Calculated properties

Task: estimate the LC-ωPBE-D3(BJ)/SMD//B3LYP-D4 result for the breaking of the Zr-O bond in a cluster model of ZrO2, Zr(OH)2F-OZr(OH)3, on reaction with OH⁻ in the aqueous phase (3 additional explicit water molecules, 1 M etchant, hydrolysis) (remark: this method missed its lab check; includes the metal's uptake of water; the metal may hold too few waters; forms with a further bridge, which can be much lower, were left out).
Answer: Gibbs energy of the reactant complex relative to the separated reactants (25 °C) -99.3 kJ/mol, Gibbs energy of the transition state relative to the separated reactants (Zr-O breaks, 25 °C) -44.2 kJ/mol and Gibbs energy of the product complex relative to the separated reactants (25 °C) -81.3 kJ/mol

Task: estimate the r²SCAN+rVV10//rev-vdW-DF2 result for AlCl2I(ads) → AlClI(ads) + Cl(ads) on Al-terminated γ-TiAl(110) (remark: the same calculation in rev-vdW-DF2 missed its lab check; the slab's lower magnetic state isn't used).
Answer: activation barrier from the adsorbed reactant 0.22 eV and energy of the transition state relative to the gas-phase reactant -2.01 eV

Task: estimate the DFT-HSE06 result for H_i in a-In-Ga-Zn-O (In:Ga:Zn = 1:1:4) (remark: a learned potential made the glass; the activation energy is too high, to judge by measurements).
Answer: standard deviation over samples of the long-range migration barrier from the deepest site (charge +1) 0.12 eV

Q: What does DFT-r2SCAN give for a Ga atom (neighbours O at 1.85, 1.86 and 1.91 Å; H at 1.58 Å; nearest metal In at 2.99 Å; 1.58 Å from the defect) at an O vacancy holding two H (charge +1; as one H on metal and a hydroxyl; the missing O was bonded to 2 In and 1 Ga; nearest metals Ga at 1.9 Å, In at 2.4 Å, In at 2.5 Å, Zn at 3.2 Å and Zn at 3.7 Å) in amorphous InGaZnO_x (In/Ga/Zn molar ratio 5/1/6) (remark: not checked against measurements; a learned potential made the glass; this method's Ga and In couplings were 30 to 70% too small in two measured radicals; the isotropic part lacks core polarization; this form is never the stable one in HSE06)?
A: The isotropic ⁶⁹Ga hyperfine coupling is 223 MHz, the principal ⁶⁹Ga hyperfine value (smallest in size) is 213 MHz, the principal ⁶⁹Ga hyperfine value (middle in size) is 214 MHz and the principal ⁶⁹Ga hyperfine value (largest in size) is 243 MHz.

Q: What does harmonic transition-state theory on r²SCAN+rVV10//rev-vdW-DF2 give for the elementary step cyclo[CH2CH2CH2CHCH]_ads → cyclo[CH2CH2CHCHCH]_ads + H_ads at the Si-terminated CoSi2(111) surface (remark: the same calculation in rev-vdW-DF2 missed its lab check on barriers)?
A: The log10 of the forward rate constant in s⁻¹ (200 °C) is 5.7, the log10 of the forward rate constant in s⁻¹ (300 °C) is 7.1, the log10 of the forward rate constant in s⁻¹ (400 °C) is 8.1, the log10 of the backward rate constant in s⁻¹ (300 °C, per site at unit coverages) is 5.5 and the log10 of the reaction probability per collision from the gas (300 °C) is -2.1.

Task: estimate the ωB97M-V//r²SCAN+rVV10 result for acetylacetone (enol) adsorbed on hydroxylated wurtzite ZnO(10-10), with 3.0 terminal OH, 3.0 bridging OH and 3.0 H2O per nm² (molecular adsorption, coverage 0.75 nm⁻²) (remark: not checked against measurements; at best metastable, as a reacted form is lower in r2SCAN+rVV10).
Answer: adsorption energy (negative if bound) -0.71 eV

Q: What does LAK on r²SCAN geometries give for an O atom (bonded to 1 In and 2 Zn; to 2 In and 2 Zn without the defect; 3.48 Å from the defect) at an O vacancy (charge 0; the missing O was bonded to 2 In and 1 Zn; nearest metals In at 1.8 Å, Zn at 2.2 Å, In at 2.5 Å, Ga at 3.3 Å and In at 3.6 Å) in underdense amorphous InGaZnO4 of density 4.75 g/cm³ (remark: such values missed their lab check; a learned potential made the glass; includes a lasting rearrangement of the glass)?
A: The quadrupole coupling C_Q of ¹⁷O is 4.72 MHz.

Q: What does LC-ωPBE-D3(BJ)/SMD//B3LYP-D4 give for H3O⁺-assisted cleavage of the Si–N bond by HF in water for the Si(OH)3-NHBH2 cluster model of SiBN (with 3 extra water molecules treated explicitly, 1 mol L⁻¹ preassembled etchant, via an associative pathway) (remark: this method missed its lab check)?
A: The Gibbs energy of the reactant complex relative to the separated reactants (25 °C) is 28.5 kJ/mol, the Gibbs energy of the first transition state relative to the separated reactants (Si-F forms and 3 H transfers, 25 °C) is 66.5 kJ/mol, the Gibbs energy of the first intermediate relative to the separated reactants (adduct, 25 °C) is 22.7 kJ/mol, the Gibbs energy of the second transition state relative to the separated reactants (2 H transfers, 25 °C) is 61.5 kJ/mol, the Gibbs energy of the second intermediate relative to the separated reactants (adduct, 25 °C) is 54.8 kJ/mol and the Gibbs energy of the third intermediate relative to the separated reactants (adduct, 25 °C) is 20.1 kJ/mol.

Task: estimate the ωB97M-V//ωB97X-D3(BJ) result for gas-phase OH⁺ formation via e⁻ + ZrF(OH)2 → ZrF(OH) + OH⁺ + 2e⁻ (remark: not checked against measurements; a ground state's spin is unsure).
Answer: thermochemical threshold energy at 0 K 18.73 eV

Task: estimate the r²SCAN+rVV10 result for (cyclopentadienyl)tris(dimethylamido)hafnium adsorbed on a full inhibitor layer of butyl(dimethylamino)dimethylsilane (bound by SiMe2(nBu)(NMe2) → SiC8H20N* + ½ H2; 1.3 per nm²) on bare Cu(111) (1.48 nm² cell) (remark: not checked against measurements).
Answer: molecular adsorption energy (negative if bound) -0.94 eV

Q: What does transition-state theory on rev-vdW-DF2//r²SCAN+rVV10 give for the reaction SiHCl3(g) → SiHCl2* + Cl* (dissociative adsorption) at the two atoms of one dimer (bare Si and bare Si) on otherwise Cl-covered Si(001)-2×1 (2.36 nm² cell) (remark: r2SCAN+rVV10 missed its lab check on barriers)?
A: The log10 of the rate of crossing the barrier in s⁻¹ (from the gas at 1 Torr, per free site, 400 °C) is 2.5, the log10 of the rate of crossing the barrier in s⁻¹ (from the gas at 1 Torr, per free site, 600 °C) is 2.2, the log10 of the rate of crossing the barrier in s⁻¹ (from the gas at 1 Torr, per free site, 800 °C) is 2.1, the log10 of the rate of crossing the barrier in s⁻¹ (from the gas at 1 Torr, per free site, 1000 °C) is 2.0, the log10 of the rate constant of crossing the barrier in s⁻¹ (from the adsorbed state, 400 °C) is 9.9 and the log10 of the rate constant of crossing the barrier in s⁻¹ (from the adsorbed state, 600 °C) is 10.4.

Q: What does ωB97M-V without VV10//ωB97X-D3(BJ) give for gaseous SbH2I (name: dihydridoiodoantimony) (remark: not checked against measurements)?
A: The mean static electronic polarizability is 11.9 Å³.

Task: estimate the r²SCAN on r²SCAN+rVV10 geometries result for a C atom (in C6H10; bonded to 2 H and 2 C; one of 2 alike) of reacted 3-hexyne (inserted into a surface Si-O bond) on dried amorphous SiO2, with strained, exposed Si and 1.4 free OH per nm² (coverage 0.69 per nm²) (remark: one small patch, and a learned potential made the glass; the surface is metastable, as it has a lower form; other products may be lower).
Answer: Bader charge of C (ground state) 0.05 e, Bader charge of C (with the core hole, counting its charge) -1.12 e, adsorbate's gain of Bader electrons with the core hole (which overstates the charge transfer) 0.19 and range of the initial-state C 1s shifts over the like atoms (highest less lowest) 0.11 eV

Q: What does PBEsol on HSE06 geometries give for the mean line of the regular Si atoms inside the amorphous SiO2 in a stack of a-SiO2/a-InGaZnO4 stack (remark: one small model of the interface; the frozen core made Si's shifts 12% too large in test molecules)?
A: The standard deviation over atoms of the initial-state Si 2p shift is 0.23 eV.

Q: What does rev-vdW-DF2 give for one Ti atom on free-standing monolayer 1H-NbS2 with two S vacancies, one in each face and as close as they can be (where it lands, in a periodic sheet of 46 atoms)?
A: The work function (on the atom's side) is 5.51 eV.

Q: What does ωB97M-V//ωB97X-D3(BJ) give for the gas-phase ion-pair formation e⁻ + BCl2(OMe) → BCl(OMe)⁺ + Cl⁻ + e⁻ (remark: not checked against measurements)?
A: The thermochemical threshold energy at 0 K is 8.09 eV.

Task: estimate the HISS result for a vacancy on the silicon sublattice (VSi) in Si2N2O (space group Cmc2_1, #36) (spin magnetic moments of 0 and 1 μB in charge states 0 and -1, respectively, metastable in charge state -1) (remark: one charge is never the lowest (negative U)).
Answer: mass-weighted displacement ΔQ between the charge states (0/-1) 1.25 amu^½ Å and largest displacement of an atom between the charge states (0/-1) 0.11 Å

Task: estimate the transition-state theory on rev-vdW-DF2//r²SCAN+rVV10 result for the reaction GeH4(g) → GeH3* + H* (dissociative adsorption) at the two atoms of one dimer (bare Si and bare Si) on clean Si(001)-2x1, one subsurface Ge just under the site (in-plane supercell area 2.36 nm²) (remark: r2SCAN+rVV10 missed its lab check on barriers).
Answer: log10 of the rate constant of crossing the barrier in s⁻¹ (from the adsorbed state, 800 °C) 10.6 and log10 of the rate constant of crossing the barrier in s⁻¹ (from the adsorbed state, 1000 °C) 10.8

Task: estimate the r²SCAN+rVV10 result for InMe3 adsorbed on fluorinated monoclinic ZrO2(-111), with 18.0 F per nm² (molecular adsorption, coverage 0.75 nm⁻²) (remark: partly dissociated, with a bond stretched by over 18%; the surface is metastable, as it has a lower form; at best metastable, as a reacted form is lower in r2SCAN+rVV10; a bond of the surface opens).
Answer: deformation energy of the surface 1.65 eV, deformation energy of the adsorbate 2.21 eV, interaction energy of the deformed adsorbate and surface -4.66 eV and nonlocal dispersion term of the adsorption energy -0.40 eV

Task: estimate the RPBE//rev-vdW-DF2 result for the reaction Ru(C6H6)(chd)* → Ru(cyclo[CCHCHCHCHCH])(chd)* + H* on Ru(10-15) (chd: 1,3-cyclohexadiene).
Answer: activation barrier from the adsorbed reactant 0.28 eV and energy of the transition state relative to the gas-phase reactant -0.75 eV

Task: estimate the rev-vdW-DF2//r²SCAN+rVV10 result for the reaction N-H* + N-SiH2Cl* → (N)2SiH2* + HCl (later ligand exchange; following N-H* + SiH2Cl2 → N-SiH2Cl* + HCl; the grafted Si is bonded to one NH of the surface) on β-Si3N4(0001), surface coverage 6.0 NH2 nm⁻² and 6.0 NH nm⁻² (in-plane supercell area 1.50 nm²) (remark: not checked against measurements; may be largely strain; other bonds change too).
Answer: reaction energy (to the separated products) 1.82 eV, reaction energy (to the adsorbed products, before desorption) 0.85 eV and desorption energy of the gaseous product 0.96 eV

Task: estimate the r²SCAN-D4//ωB97X-D3(BJ) result for the ionizing electron collision that splits a free SeI molecule to give I + Se⁺ + 2e (remark: not checked against measurements).
Answer: thermochemical threshold energy at 0 K 11.93 eV

Q: What does DFT-HSE06 give for an O dangling bond with one Si back-bond near the SiO2/Si(001) interface (model 3) (5.4 Å deep in a-SiO2, measured from interface 1) (remark: one site in one model; one charge is only metastable; this method missed its lab check)?
A: The mass-weighted displacement ΔQ between the charge states (0/-1) is 2.4 amu^½ Å.

Q: What does ωB97X-D3(BJ) give for the gas-phase reaction Ru(tmm)(CO)2 + Si(OH)(NH2)3 → RuH(OSi(NH2)3)(tmm)(CO)2 (second reactant: a molecular model of a silanol on nitride; surface modeled: silicon nitride; tmm: trimethylenemethane)?
A: The Hirshfeld charge on the Ru in the first reactant is 0.34 e, the H-O distance (reacting bond in the second reactant) is 0.96 Å and the H-O Mayer bond order (reacting bond in the second reactant) is 0.94.

Q: What does DFT-HSE06 give for the fluorine–hydrogen complex (F(O)–H(i)) in baddeleyite-type HfO2 (charge -1, spin 1/2, on the O site with 3 Hf at a mean 2.08 Å, about C1 symmetry, nucleus: F with 1 H at 2.14 Å and 3 Hf at 2.18 to 2.27 Å, part of the defect, 2.19 Å from the atom with the most spin) (remark: this charge is never the stable one; in a test radical the isotropic part was over 25% off the all-electron value)?
A: The principal ¹⁹F hyperfine value (smallest in size) is 7.59 MHz, the principal ¹⁹F hyperfine value (middle in size) is 8.93 MHz, the principal ¹⁹F hyperfine value (largest in size) is 23.0 MHz and the core-polarization part of the isotropic ¹⁹F hyperfine coupling is -1.88 MHz.

Q: What does DD-PBE0 on HSE06 geometries give for a tungsten atom occupying a titanium lattice site (WTi) in rutile (TiO2) (charge +1, spin 1/2, about D2h symmetry, nucleus: W with 6 O at 1.91 to 1.98 Å, part of the defect and with the most spin)?
A: The net spin on the atom (in its Voronoi cell) is 0.572 electrons.

Q: What does r²SCAN+rVV10 give for the reaction Cd* + 2 F* + 2 Hhfac(g) → Cd vacancy + Cd(hfac)2(g) + 2 HF(g) at a top Cd atom (originally bonded to 7 F) on CdF2(111) slab (1.50 nm² slab cell) (remark: this method missed its lab check on which materials etch)?
A: The overall reaction energy per atom removed is 3.61 eV.

Q: What does DFT-r2SCAN give for a zirconium atom occupying a germanium lattice site (ZrGe) in GeSi3 (space group P-4m2, #115) (chemically ordered alloy) (remark: may be far off, from a poor partition)?
A: The Bader charge of the Zr atom (defect charge 0) is 1.39 e.

Task: estimate the ωB97X-D3(BJ) result for the reactant complex of the gas-phase reaction Si(CH3)3(OCH3) + Si(O)(OSiH3)2 → Si(CH3)3(OSi(OCH3)(OSiH3)2) (singlet; second reactant: a molecular model of a silanone, which is an Si=O; surface modeled: silica).
Answer: entropy at 298 K and 1 bar relative to the separated reactants -193.7 J/(mol K) and total Hirshfeld charge on the first reactant's atoms 0.37 e

Q: What does r²SCAN ΔSCF on r²SCAN+rVV10 geometries give for a surface Ru atom (bonded to 6 Al and 4 Ru, and to W and Cl of the adsorbate; 0.2 Å above the adsorbate-free surface's top heavy atom; one of 2 alike) beside reacted WCl5 (split into Cl3W (on Al and Ru) and 2 × Cl (on Al and Ru)) on bare RuAl(110) (coverage 1.00 per nm²) (remark: its lab check passed, but had no case like this; other products may be lower)?
A: The core-level Ru 3d5/2 binding-energy shift (relative to the substrate's own line) is 0.82 eV, the initial-state part of the Ru 3d5/2 shift (relative to the substrate's own line) is 0.75 eV and the final-state (screening) part of the Ru 3d5/2 shift (relative to the substrate's own line) is 0.07 eV.

Task: estimate the DFT-r2SCAN result for H trapped at a vacancy in V (space group Im-3m) (H next to 5 V, including the vacancy's formation, H taken from H2 gas) (remark: not checked against measurements; run without spin, though r2SCAN would give the crystal moments).
Answer: solution energy (without zero-point energy) 1.81 eV and solution energy (with zero-point energy) 1.86 eV

Task: estimate the DFT-PBEsol result for IL-type (ilmenite) SmScO3 (fully optimized at 0 GPa) (remark: not checked against measurements; the ilmenite-type cell's phonons weren't tested).
Answer: energy relative to the perovskite phase 459.8 meV per formula unit